First-principles data

(100) Ca2GaPN4 surface (space group No. 82) by r²SCAN → surface energy γ 1.61 J/m²
(1011) Co2Ni3Pt6 surface (space group No. 139) by PET-MAD, on structures that it relaxed and DFT didn't (remark: on (1 0 11), O next to Co, H to Pt) → H2O dissociation barrier starting from the gas-phase molecule, with energies and relaxed structures from a machine-learned interatomic potential 0.08 eV, energy barrier for H2O(ads) dissociation from a machine learning force field (MLFF), with structures optimised by the same model 0.77 eV, energy of the H2O dissociation transition state, optimised and evaluated with a machine-learned interatomic potential 0.08 eV, E_ads(dissociated H2O, adjacent fragments, MLIP//MLIP) -0.55 eV
TlAuS2 (space group No. 12) by HSE → magnetization M 0.00 Bohr magnetons per atom
BaW4Al2B4 (space group No. 121) by r²SCAN → density ρ 8.55 g/cm^3, E_coh 6.22 eV per atom, electronic density of states at the Fermi level N(EF) 0.474 per eV per atom
MgCoPt2 (space group No. 123) by r²SCAN → bulk modulus B0 170 GPa
VBO4 (space group No. 62) by HSE → computed minimum direct band gap 4.39 eV
AgBe2InSe4 (space group No. 82) by HSE → V/N 21.8 Å³/atom
HfReN3 (space group No. 63) by r²SCAN → computed bandgap 0.00 eV
HfFeCo2 (space group No. 123) by r²SCAN → bulk modulus B0 167 GPa
MgCd2Te3 (space group Cmc21) by r²SCAN+rVV10 → E_f -0.68 eV per atom
NiAs-type NiTe (space group No. 194) by r²SCAN → magnetization M 0.00 Bohr magnetons per atom
TlInF4 (space group No. 11) by r²SCAN+rVV10 → magnetization M 0.00 Bohr magnetons per atom
K5Pd7Sc5Te19 (space group No. 156) by r²SCAN+rVV10 → shear modulus G 23 GPa, E 60 GPa
PdRhTe4 (space group No. 14) by r²SCAN+rVV10 → magnetization M 0.00 Bohr magnetons per atom
LaAcCoAlO6 (space group No. 11), NM calculation by r²SCAN → V/N 11.2 Å³/atom
Ag4SbTe (space group R3m) by r²SCAN+rVV10 → density ρ 8.23 g/cm^3, energy above the lowest-energy combination of other phases 93 meV/atom, E_coh 2.94 eV per atom, electronic density of states at the Fermi level N(EF) 0.30 per eV per atom